DFT results

PBEsol on HSE06 geometries gives a Bi-vacancy complex (Bi_Si–Vac_Si) in diamond cubic elemental silicon (No. 227) (charge state +1, S = 1, approximately Cs symmetry) (remark: the ground state is unsure; not a gapped ground state in this method) a net spin on all the Bi atoms of 0.06 electrons and a net spin on all the Si atoms of 1.94 electrons.